Computed values

We ran PBEsol+DMFT on HfNb2WC3 in R3m (at 1.5 GPa) and found that its largest lasting magnetic moment of any d shell in the paramagnetic regime is 0.095 Bohr magnetons, its maximum equal-time d-shell moment is 1.684 Bohr magnetons and its quasiparticle mass enhancement factor m*/m_b is 1.041.

When HfFe4Ag in F-43m is calculated with HSE06, the elastic constant C44 is 82.22 GPa, the maximum spin magnetic moment on a single atom is 2.998 Bohr magnetons, the ν_VRH is 0.253, the polycrystalline longitudinal sound velocity is 4.836 km s⁻¹, the isotropic aggregate V_S is 2.779 km s⁻¹ and the elastic Debye temperature θ_D is 374.0 K.